Simulation summary

Formula & Space group & Theory & Total (electronic + ionic) dielectric constant & observed \\
\hline
ZnMoO4 & P2/c & DFT (LDA) & 20.1 & ZnMoO4 (P-1): static permittivity 8.67 (ceramic, microwave frequency) \\
ScIn2P3S12 & I-4, No. 82 & r²SCAN+rVV10 & 9.4 & - \\
2H-cadmium iodide & P-3m1, No. 164 & r²SCAN+D4 & 9.9 & CdI2 (phase not stated): static permittivity 5.4 (along c, infrared reflectivity) \\
AgScSe2 & P-3m1, No. 164 & r²SCAN+rVV10 & 22.2 & - \\
As2Te2S & R-3m, No. 166 & r²SCAN+D4 & 225.7 & - \\
LuAlF6 & C2/m, No. 12 & DFT-r2SCAN & 5.3 & - \\
Pb2Sc2O5 & Pbam, No. 55 & DFT-r2SCAN & 39.5 & - \\
LaAcI2Br4 & Pm & r²SCAN+rVV10 & 9.2 & - \\